{"formula": "zb Zn₀.₆₇Mg₀.₃₃O with 8.33% anion substitution by Se", "case": "cell and ions relaxed to zero stress, single Zn₃₂Mg₁₆O₄₄Se₄ SQS cell", "xc": "r²SCAN+rVV10", "effective coordination number of Se": 4.0, "mean bond distance of Se to its bonded neighbours [angstrom]": 2.361}